According to DFT (PBE), Zr3Co3Ge2Si (space group P-6) (on the lattice of Ti3Co3Ge2Si) has a calculated Eg of 0.00 eV.

At the DFT (PBEsol) level, Mn₂GeMoO₇ (space group #8) (-3% biaxial strain in the (001) plane) shows an a-axis length of 6.329 Å, a b-axis length of 8.465 Å, a c lattice constant of 5.217 Å, a density of 4.724 g/cc, an average nearest-neighbor distance of 1.822 Å and a shortest center-to-vertex distance in the Ge coordination polyhedron of 1.750 Å.

At the DFT-LDA level, In₄NAs₃ (space group #160) shows an electronic density of states near the Fermi level (within about 0.2 eV) of 0.117 states/eV per atom.

According to DFT (PBEsol), In₄Al₂N₄AsP (space group #8) has a calculated Eg of 0.00 eV.